Calculated properties

r2SCAN+rVV10 gives the (101̄0) surface of AlN, capped with one F per top-layer Al and one H per top-layer N, after removal of 1.1 N per nm² with 3 F put in place of each (surface area of 0.93 nm² per cell) (remark: a rebuilt layer, which a real surface needn't reach; from a provisional projection) an average ICOHP of the F-Al bonds for added F coordinated to 2 Al of -5.30 eV and a mean ICOBI per F–Al bond, added F with 2 Al neighbours of 0.39.

r2SCAN+rVV10 gives the originally bare (11̄02) face of alpha-Al₂O₃ after uptake of 4.1 HF molecules per square nanometer (surface area of 1.22 nm² per cell) (remark: from a provisional projection) an average ICOHP of the F-Al bonds for added F coordinated to 1 Al of -7.03 eV and a mean ICOBI per F–Al bond, added F with 1 Al neighbours of 0.53.